monoclinic YScO4 (space group Cm, no. 8), biaxial ε∥ = -1%, (010) plane | r²SCAN | static dielectric constant 12.7